Simulation summary

- the reaction AlH2(Cp)* → AlH(Cp)* + H* on Al-terminated Ni2Al3(10-11): r2SCAN+rVV10//rev-vdW-DF2 (remark: the same calculation in rev-vdW-DF2 missed its lab check; an adsorbate's ring lies on the surface, and has nearly left its metal) forward activation barrier from the adsorbed reactant 0.71 eV
- surface reaction Hf(NH)Cl2_ads → Hf(NH)Cl_ads + Cl_ads on HfN(100), Hf/N termination: rev-vdW-DF2 (remark: this method missed its lab check) forward activation barrier from the adsorbed reactant 0.49 eV
- HCOOH* → CHOH* + O* on Ru(0001) precovered with 9.8 O/nm², 1.02 nm² cell: RPBE//rev-vdW-DF2 (remark: the barrier may be too high, as the path starts above the reactants' lowest state) forward activation barrier from the adsorbed reactant 1.67 eV, reverse activation barrier from the separately adsorbed products 0.84 eV, apparent activation barrier, referenced to the gas-phase reactant 1.56 eV, transition-state energy relative to that on the clean surface, both referenced to the gas phase 0.84 eV
- the reaction Ir(MeCp)(cod)* → Ir(MeCp)* + cod* on Ir(100), cod: 1,5-cyclooctadiene: rev-vdW-DF2 (remark: this method missed its lab check; the path may rise further; only an estimate, as no saddle converged) forward activation barrier from the adsorbed reactant 1.61 eV, apparent activation barrier, referenced to the gas-phase reactant -0.09 eV
- reaction SiN(C(CH3)(NCH(CH3)2))(CH(CH3)2)* → iPr-amd* + Si* on Ni/Si-terminated NiSi(010) (axes b < a < c), iPr-amd: N,N'-diisopropylacetamidinate: RPBE//rev-vdW-DF2 (remark: the surface itself rearranges; may include a sideways shift of the top layer, which this method favours) forward activation barrier from the adsorbed reactant 0.67 eV
- reaction C2* → 2 C* on Al/Co-terminated CoAl(110) precovered with 3.3 I per nm², 0.91 nm² cell: rev-vdW-DF2 (remark: this method missed its lab check on clean surfaces' barriers; the barrier may be too high, as the path starts above the reactants' lowest state; the saddle has no imaginary mode on a rigid slab; the surface itself rearranges) forward activation barrier from the adsorbed reactant 1.86 eV, reverse activation barrier from the separately adsorbed products 2.09 eV, transition-state energy relative to that on the clean surface, both referenced to the gas phase 0.56 eV
- CH3CH2OH* dissociating into CH3CH2O* and H* on Mo (110) precovered with 1.1 methylbenzene per square nanometre, 1.75 nm² cell: RPBE//rev-vdW-DF2 forward activation barrier from the adsorbed reactant 0.33 eV, reverse activation barrier from the separately adsorbed products 1.67 eV
- the reaction CH3CH2I* → C2H5* + I* on Rh(111) precovered with 5.0 I per nm², 1.01 nm² cell: optB88-vdW//rev-vdW-DF2 (remark: the same calculation in rev-vdW-DF2 missed its lab check on clean surfaces' barriers) forward activation barrier from the adsorbed reactant 0.70 eV, reverse activation barrier from the separately adsorbed products 1.04 eV, transition-state energy relative to that on the clean surface, both referenced to the gas phase 1.00 eV